Calculated properties

| Crystal | Symmetry | Case | Functional | Result |
|---|---|---|---|---|
| Sc₅HfZn₆ | Cmmm | - | WC | average DOS within approximately ±0.4 eV of the Fermi level 0.852 states/eV per atom |
| (001)-oriented Na₃Ca₂TaO₆ surface | Fddd | 9.8 Å slab | DFT (PBEsol) | E_surf 1.01 J m-2 |